Pb₃ZnTa₂O₉ (Cm) by DFT-r2SCAN → atomic volume 14 A^3/atom
SrCoRuO3(O2) (P21/c) by r2SCAN+U → maximum atomic magnetic moment μ_max 2.45 μB, magnetic polarization J 0.00 T, magnetic energy difference ΔE = E_other − EFM (lowest-energy other order) -32 meV per magnetic atom
CsTlPb (Cm) by DFT-PBEsol → formation energy from the elements -0.2 eV per atom
sulvanite Cu₃NbSe₄ (100) surface by DFT-r2SCAN (remark: may be polar) → surface energy σ 0.6 J/m^2
In₂KrSe₂ (R-3m), no spin by r2SCAN+rVV10 → formation energy from the elements -0.5 eV per atom
ZnGeAsP (I212121) by DFT-r2SCAN → κ_lat along the a axis at 300 K from the phonon Boltzmann equation in r2SCAN 22.28 W/mK, phonon thermal conductivity along b at 300 K from r²SCAN Boltzmann transport calculations 23.37 W/mK, phonon thermal conductivity along the c axis at 300 K from r2SCAN Boltzmann transport calculations 22.33 W/mK, thermal-conductivity-weighted median phonon mean free path at 300 K from r2SCAN BTE calculations 297.3 nm, direction-averaged phonon thermal conductivity of the isotopically pure crystal at 300 K from the Boltzmann transport equation with r2SCAN 23.60 W/mK, 4-phonon to total scattering rate ratio for heat-carrying modes (phonon BTE, r2SCAN, 300 K) 7.6 %
CaIn5O8 (R-3m) by DFT-r2SCAN → formation energy from the elements -1.9 eV per atom
Ga4TiO8 (C2/m), temperature: 300, grain: 20 by Boltzmann equation in PET-MAD, on a structure that the potential relaxed and DFT didn't → mean phonon thermal conductivity κph at 300 K from the Peierls-Boltzmann equation with a learned interatomic potential 7.47 W/mK, maximum directional lattice thermal conductivity κ_lat at T = 300 K (BTE with MLIP force constants) 13.54 W/mK, κL along the lowest-κ direction at 300 K (MLIP, BTE) 3.84 W/mK, κph anisotropy ratio (max/min, 300 K, MLFF + BTE) 3.53, average lattice thermal conductivity without isotope scattering at 300 K from the Boltzmann transport equation with a machine-learned interatomic potential 7.51 W/mK, average phonon linewidth-to-frequency ratio at 300 K from the Boltzmann transport equation with a machine-learned interatomic potential 4.15 %
BaPdAs (P2₁3) by DFT-r2SCAN → total magnetic moment per atom 0.0 μ_B/atom
Li₄Ca₃P₄ (Immm) by r2SCAN's bands fitted to HSE06's (with spin-orbit coupling) → input bandgap (HSE06+SOC) 0.56 eV
Mg₂Ge₂SbP₃ (C2) by DFT-r2SCAN → shear elastic modulus 30 GPa, elastic modulus (E) 78 GPa
LaYO₃ (P3m1) by DFT-r2SCAN → atomic volume 15 A^3/atom